First-principles data

Crystal & Case & Functional & Remark & Shortest H-Co distance (adsorbate H, surface Co) [Å] & Shortest H-Si distance (adsorbate H, surface Si) [Å] \\
\hline
atomic H adsorbed on Si-terminated CoSi2(111) precovered with 2.7 Me-amd per nm² & 1.49 nm² cell, Me-amd: N,N'-dimethylacetamidinate & rev-vdW-DF2 & the layer rearranges into a lower form than its reference & 1.58 & 1.77 \\